{"compound": "monoclinic WTaSe₃S", "space_group": "Pm", "method": "rVV10", "density of states within about 0.4 eV of the Fermi energy [states/eV per atom]": 0.527, "largest normal-mode wavenumber at the simulation cell's Brillouin-zone center [1/cm]": 344.0}
{"compound": "rhombohedral NiFe₂Te₃", "space_group": "R3̄c", "method": "hybrid DFT (HSE06)", "density of states within about 0.4 eV of the Fermi energy [states/eV per atom]": 0.350}
{"compound": "CuNi2Si", "space_group": "I4/mcm", "system": "on the lattice of PtNi2Si", "method": "r2SCAN-L", "density of states within about 0.4 eV of the Fermi energy [states/eV per atom]": 0.578}
{"compound": "Pt2SnPb", "space_group": "P-6m2", "method": "DFT (LDA)", "density of states within about 0.4 eV of the Fermi energy [states/eV per atom]": 0.411, "excess enthalpy over a mechanical mixture of P63/mmc PtSn and P63/mmc PtPb [meV/atom]": 12.47}
{"compound": "monoclinic Sn₂AuSb", "space_group": "C2/m", "method": "WC", "density of states within about 0.4 eV of the Fermi energy [states/eV per atom]": 0.453}
{"compound": "hexagonal PdScSi", "space_group": "P6̄m2", "method": "vdW-DF3-opt1", "density of states within about 0.4 eV of the Fermi energy [states/eV per atom]": 0.430}
{"compound": "Ge11C5", "space_group": "P3m1", "method": "DFT (r2SCAN)", "density of states within about 0.4 eV of the Fermi energy [states/eV per atom]": 0.144}
{"compound": "L12 Fe3Pt", "space_group": "Pm-3m", "expt.": "ordered moment = 2.7 μB (Cu3Au type, for Fe, 4.2 K, atomically ordered)", "method": "DFT (LDA)", "density of states within about 0.4 eV of the Fermi energy [states/eV per atom]": 1.397, "spin polarization P close to the Fermi level [%]": -25.73, "largest local magnetic moment (spin contribution) [μ_B]": 2.607}